With r2SCAN, Reuss's bound at 300 K, we obtain for monoclinic NbAlO4 a Reuss bulk modulus KR at room temperature (r2SCAN) of 187.2 GPa.